InGaZnO4 (amorphous, low density, 5.24 g/cm³), O atom (bonded to 1 Ga and 2 Zn; 2.72 Å from the defect) at an O vacancy holding one H (charge -1; as H on metal; the missing O was bonded to 2 Ga and 1 Zn; nearest metals Ga at 2.0 Å, Ga at 2.2 Å, In at 2.6 Å, Zn at 2.6 Å and Ga at 3.3 Å) by r2SCAN (remark: such values missed their lab check; a learned potential made the glass; it may ionize in a larger cell; metals trap two of the electrons, and in HSE06 such forms are almost never as stable as charge +1) → ¹⁷O quadrupole coupling constant (C_Q) 5.71 MHz, quadrupolar asymmetry 0.46